Compound & Symmetry & System & Theory & Remark & Result \\
\hline
Y$_{3}$Mg$_{2}$Au$_{3}$In (131) surface & Amm2, no. 38 & terminated by half a layer of MgAu, with 2 Au beneath & r²SCAN & - & work function φ 3.59 eV \\
wurtzite AlN & P6$_{3}$mc, no. 186 & magnesium on the aluminum site complexed with zirconium on the aluminum site & HSE06 & at or just beyond a band edge in HSE06 & transition level ε(-/2-) measured from the VBM 5.88 eV; transition level ε(-/2-) measured down from the CBM -0.29 eV \\